Simulation summary

Calculations on Sn3S2Se4 (Cm) with PBEsol+D3(BJ) yield a harmonic mean of the directional hole effective masses of 0.453 m_0.